Computed values

manganese iron cobalt silicide MnFe₄Co₆Si in No. 71
functional: a learned potential, Reuss's bound at 300 K, on a structure that the potential relaxed and DFT didn't
Reuss bulk modulus at 300 K by a learned potential: 186.6 GPa